Computed values

Co2Ge (P4/nmm), (001) surface, 17.5 Å film / HSE06 hybrid DFT / calculated band gap 0.00 eV [measured: bulk Co2Ge (hexagonal, P63/mmc): band gap 0 eV (metallic, no gap)]
Ti<sub>6</sub>CoSe<sub>2</sub> (P31m), neutral Co<sub>Se</sub> defect, 27-atom host supercell, chemical potentials taken from the elemental phases / GGA-PBEsol / defect formation energy 2.73 eV
LiBaSr<sub>3</sub>Bi<sub>3</sub>O<sub>12</sub> (R-3m) / GGA-PBEsol / formation energy from the elements -1.85 eV/atom
Sc<sub>4</sub>ZrNi<sub>2</sub>Bi (Fmmm), Sb<sub>Bi</sub> defect, 1 out of 4 / r2SCAN meta-GGA / unit-cell edge length a 9.824 Å / b lattice parameter 9.828 Å / length of lattice vector c 13.48 Å / average distance from the dopant site to its 10 nearest neighbors 3.092 Å / change in average atomic volume -0.707 %
CsYbCl3 (R-3m) / GGA-PBEsol / calculated largest energy gap near the Fermi level 0.723 eV / calculated HOMO-LUMO gap 0.723 eV
InCdTiCl<sub>6</sub> (P312), (11-20) face, 6.6-Å-thick slab / HSEsol / max. atomic spin moment m<sub>s</sub> 0.828 μ_B
quartz-type germanium dioxide, (10-11) face, 10.3-Å-thick slab / HISS / ionization energy 9.32 eV
gadolinium ditelluride (P4/nmm), (1 0 0) face, 11.0-Å-thick slab / GGA-PBEsol / max. atomic spin moment m<sub>s</sub> 6.948 μ_B
Sr2AuAl (R3m) / r2SCAN meta-GGA / unit-cell edge length a 4.518 Å / length of lattice vector c 24.40 Å / mass density 4.610 g/cm3 / average distance from each atom to its closest neighbor 2.978 Å / shortest interatomic contact 2.608 Å
Sc<sub>3</sub>SiC (Pm-3m), Al<sub>Si</sub> defect, 1 out of 7 / r2SCAN+SOC / DOS within ~0.4 eV of E<sub>F</sub> 0.402 states/eV per atom
La<sub>2</sub>Ni<sub>2</sub>Sn (P4/mbm), (1 0 0) face, 11.2-Å-thick slab / HSE12 / calculated band gap 0.00 eV
Sb<sub>3</sub>AsS<sub>6</sub>, Se<sub>S</sub> defect (site 4 of 6) in a sheet, 1 out of 18 / GGA-PBEsol (remark: doubtful) / ionization energy 5.38 eV
ScInAl (P-6m2), (11-20) face, 9.3-Å-thick slab / r2SCAN+D3(BJ) / workfunction 4.15 eV
TiTa<sub>2</sub>VC<sub>3</sub> (R3m), neutral Ta<sub>i</sub> defect, supercell size: 28 atoms / MS-PBEl / DOS within ~0.4 eV of E<sub>F</sub> 0.439 states/eV per atom
Y<sub>3</sub>AgZn<sub>2</sub> (P4/mmm), (1 1 0) face, 5.0-Å-thick slab / GGA-PBEsol / calculated band gap 0.00 eV
Pb<sub>2</sub>CdSnS<sub>4</sub> (Pmm2), neutral Sn<sub>Pb</sub> defect (site 1 of 2), 32-atom host supercell, chemical potentials taken from the elemental phases / r2SCAN meta-GGA / defect formation energy 0.48 eV
Ti4N3 (I4/mmm) / N12 / calculated band gap 0.00 eV
Fe<sub>2</sub>PtPdSi<sub>2</sub> (P4mm), Os<sub>Fe</sub> defect, 1 out of 8 / HSE06 hybrid DFT (remark: doubtful: the cells may differ in a second way, such as a distortion that only some of them made, so their differences needn't come from the stated change) / DOS within ~0.4 eV of E<sub>F</sub> 0.230 states/eV per atom / spin polarization P close to the Fermi level -18.52 % / net spin magnetic moment per cell 18.22 μ_B / max. atomic spin moment m<sub>s</sub> 3.003 μ_B
CaMg2Cu2 (C2/m), (010) surface, 8.1 Å film / rev-vdW-DF2 / DOS within ~0.2 eV of E<sub>F</sub> 0.519 states/eV per atom
La<sub>3</sub>YSb<sub>4</sub> (Cmmm), neutral V<sub>Sb</sub> defect (next to 4 La and 2 Y), 32-atom host supercell, chemical potentials taken from the elemental phases / MACE-MPA-0 (machine-learned potential) / defect formation energy 2.72 eV
Mg2PbS3 (P-3m1), (11-20) surface, 9.5 Å film / WC (remark: doubtful: it includes the strain energy of another functional's geometry) / surface formation energy 0.88 J m⁻²
MnFe<sub>2</sub>Ni<sub>3</sub> (P4/mmm), (1 0 1) face, 9.5-Å-thick slab / GGA-PBEsol / average distance from each atom to its closest neighbor 2.407 Å / separation of the film's two opposite outermost atomic planes 8.626 Å / shortest interatomic contact 2.281 Å
FeRhNi<sub>2</sub> (P4/mmm), neutral Ni<sub>Fe</sub> defect, supercell size: 32 atoms / GGA-PBEsol / DOS within ~0.4 eV of E<sub>F</sub> 1.130 states/eV per atom / spin polarization P close to the Fermi level -17.46 % / net spin magnetic moment per cell 35.68 μ_B / max. atomic spin moment m<sub>s</sub> 2.882 μ_B
CsRbPuO<sub>2</sub>Br<sub>4</sub> (Cm) / HSE06 hybrid DFT / net magnetic moment μ 0.22 Bohr magnetons per atom